First-principles data

[hybrid DFT (HSE06)] low quartz (O2Si), C(O)–Cu(i), charge 0, spin 1/2, about C1 symmetry, nucleus: O with 2 Si at 1.60 to 1.63 Å, 2.77 Å from the atom with the most spin: ¹⁷O A-tensor eigenvalue of smallest magnitude = -12.7 MHz, intermediate-magnitude principal value of the ¹⁷O hyperfine tensor = -12.9 MHz, ¹⁷O principal hyperfine coupling constant (largest in magnitude) = -23.9 MHz, core correction A_1c to the ¹⁷O Fermi-contact hyperfine coupling = 2.60 MHz
[LAK on r2SCAN geometries] low-density non-crystalline InGaZnO4 (mass density 5.53 g/cm³), O atom (bonded to 2 In and 1 Ga; 3.83 Å from the defect) at an O vacancy (charge 0; the missing O was bonded to 4 In; nearest metals In at 2.0 Å, In at 2.1 Å, In at 2.5 Å, In at 2.5 Å and Ga at 3.5 Å) (remark: such values missed their lab check; a learned potential made the glass): ¹⁷O quadrupolar coupling constant C_Q = 6.62 MHz
[DFT (r2SCAN)] Si [Fd-3m, no. 227], Ni replacing Si at the 90° Lomer dislocation, Burgers vector 1/2⟨110⟩, line along ⟨110⟩, glide plane (001), core structure: 5/7 ring, one defect per 15.4 Å of line (remark: the crystal between the cell's cores is strongly sheared): nearest-neighbour distance of Ni in the bulk, charge state -1 = 2.25 Å, net charge on the nickel atom from Löwdin population analysis, for the bulk defect with total charge -1 = 0.61 e, Hirshfeld magnetic moment of Ni in the bulk in charge state -1 = 1.00 μ_B
[transition-state theory on r2SCAN+rVV10] Ru (0001), bare, tetrakis(tert-butoxo)hafnium adsorbed on a full inhibitor layer of acetylacetone (enol) (bound by Hacac → C5H7O2* + ½ H2; 2.5 per nm²), less one molecule per cell,, 1.57 nm² cell, gas at 10 Pa (remark: not checked against measurements; with estimated vibrations): log10 of the fractional coverage of physisorbed or chemisorbed intact molecules in equilibrium with the gas at 250 °C, not counting reactions = -5.5
[r2SCAN on r2SCAN+rVV10 geometries] hydroxylated (-111) face of monoclinic-phase HfO2 bearing 2.3 terminal and 2.3 bridging OH groups per square nanometer, O atom (bonded to Ru, and to Hf of the surface; one of 2 alike) of intact adsorbed RuO4, coverage 0.76 per nm² (remark: less sure, as electrons probably drifted into a level that the hole pulls down): Bader charge of O with the core hole (hole charge included) = -0.60 e, number of electrons gained by the adsorbate on core-hole formation from Bader analysis, which overestimates the charge transfer = 0.48